Simulation summary

hcp Pd (space group P63/mmc), started as hcp / PET-OMAD-S (machine-learned potential) / bulk modulus 196 GPa [expt.: Pd (fcc, Fm-3m): bulk modulus = 180.8 GPa]
Ti$_2$Pt$_2$GeSi (space group Pmn2$_1$) / SevenNet-0 (machine-learned potential) / bulk modulus 156 GPa
LiAlSe2 (space group No. 166) / optB88-vdW / bulk modulus 51 GPa
LaPbAlTiO$_6$ (space group P4$_2$/mmc) / MACE-MPA-0 (machine-learned potential) / bulk modulus 183 GPa
barium zirconium tin oxide Ba$_2$ZrSnO$_6$ (space group P4/mmm) / DFT (PBE) / bulk modulus 143 GPa
bismuth indium gallium selenide BiIn$_2$GaSe$_6$ (space group R3) / SevenNet-0 (machine-learned potential) / bulk modulus 48 GPa
Pt-Li compound PtLi$_4$ (space group Im$\bar{3}$m) / PET-OMat-S (machine-learned potential) / bulk modulus 33 GPa
niobium tantalum carbide NbTaC$_2$ (space group P4/mmm) / optB88-vdW / bulk modulus 311 GPa